DFT results

Formula  Space group  System  Functional  Remark  Heat of formation [eV atom⁻¹]  measured
cubic Al₂Ge₂O₇  Fd3̄m, #227  -  r2SCAN  -  -2.18  -
monoclinic Al₃B₂P₄As  Cm, #8  -  r2SCAN  -  -0.40  -
rhombohedral Sc₄Au₃In  R3̄m, #166  -  SOGGA  doubtful: it includes the strain energy of another functional's geometry  -0.71  -
tetragonal MgCdRh₈Zn₄Ge₂  I4/mmm, #139  -  HSE06  -  -0.66  -
triclinic Cu₂Mn₂Ga₂Se₅S  P1, #1  -  PET-OMat-S (machine-learned potential)  not the ground state  -0.47  -
trigonal TiRhZn  P3̄m1, #164  -  HSE06  doubtful: it includes the strain energy of another functional's geometry  -0.72  -
rhombohedral La₂O₃ (lanthanum sesquioxide)  R3̄c, #167  -  PBEsol+D3(BJ)  doubtful: it includes the strain energy of another functional's geometry  -3.53  La2O3 (hexagonal, P-3m1): formation enthalpy -428.7 kcal/mol, or -3.718 eV/atom (298.15 K)
tetragonal Ca₂Ir₄InGe₃  P4̄m2, #115  -  revTPSS  doubtful: it includes the strain energy of another functional's geometry  -0.52  -
hexagonal CaMgCu  P6̄2m, #189  -  HSE06  doubtful: it includes the strain energy of another functional's geometry  -0.10  -
cubic Ni₂GeS₄  Fd3̄m, #227  -  LDA  -  -0.45  -
orthorhombic ZrTi₂V₆Mn₃  Immm, #71  -  rev-vdW-DF2  doubtful: it includes the strain energy of another functional's geometry  -0.12  -
monoclinic V₉Ir  C2/m, #12  -  PBEsol  -  -0.23  -
tetragonal MoWIr₂Rh₆Ni₆  I4̄2m, #121  -  r2SCAN+rVV10  -  0.00  -
orthorhombic RuAg₆IrPd  Imm2, #44  -  TM  doubtful: it includes the strain energy of another functional's geometry  0.34  -
monoclinic CaLaAgSe₃  P2₁/m, #11  -  HSE06  -  -1.68  -
hexagonal Mo₃InS₃  P6₃/m, #176  -  r2SCAN+SOC  doubtful: it includes the strain energy of another functional's geometry  -0.62  -
triclinic Zn₃AsPO₈  P1, #1  -  HSE06  doubtful: it includes the strain energy of another functional's geometry  -1.74  -
hexagonal ScPt₂Zn  P6₃/mmc, #194  -  HSE06  doubtful: it includes the strain energy of another functional's geometry  -1.06  -
monoclinic Tl₂PbI₄  C2/m, #12  -  LDA  doubtful: it includes the strain energy of another functional's geometry  -0.87  -
orthorhombic Co₂PtNi₄  Imm2, #44  -  MACE-MPA-0 (machine-learned potential)  -  -0.01  -
Sr2Cu2CoO2S2  I4/mmm  -  LDA  doubtful: it includes the strain energy of another functional's geometry  -1.63  -
tetragonal BaSr₃S₄  P4/mmm, #123  -  PBEsol  -  -2.18  -
orthorhombic SrPbGe  Pnma, #62  -  HSE06  doubtful: it includes the strain energy of another functional's geometry  -0.36  -
monoclinic Ga₄Se₃S  C2/m, #12  two-dimensional structure, 1 layer  LDA  doubtful: it includes the strain energy of another functional's geometry  -0.58  -
triclinic Ca₂MnN₃  P1̄, #2  -  PET-OMat-S (machine-learned potential)  -  -0.92  -
tetragonal HfCo₄Ge₆  I4̄2m, #121  -  PBEsol  -  -0.36  -
Pd5Al2  C2/c  -  PBEsol  -  -0.68  -
rhombohedral Hf₄Cr₃C₂N₅  R3m, #160  -  PBEsol  -  -1.05  -
LiAl5S4Se4  P-42m  -  r2SCAN  -  -1.18  -
tetragonal CaMnRhP₂  I4̄m2, #119  -  LDA  doubtful: it includes the strain energy of another functional's geometry  -1.00  -
tetragonal Mg₂HfZn₃  P4/mmm, #123  -  PBEsol  -  -0.13  -
Ge2SbTe2Se  Pm  -  MACE-MPA-0 (machine-learned potential)  doubtful: it includes the strain energy of another functional's geometry  -0.05  -